Computed values

Ir₂RuO₇ in P1̄ / r2SCAN+rVV10 / density 9.47 g/cm³ / energy above competing phases 30 meV/atom / cohesive energy 5.13 eV/atom / states at Fermi level 0.40 per eV per atom